Computed values

[r²SCAN+rVV10] monoclinic As2 Se3 (C2/m, #12), interstitial Pt (Pt(i)): nearest-neighbour Pt–Se distance, charge state +4 = 2.52 Å, nearest-neighbour Pt–As distance, charge state +2 = 2.32 Å, nearest-neighbour Pt–As distance, charge state 0 = 2.37 Å, nearest-neighbour Pt–Se distance, charge state -2 = 2.42 Å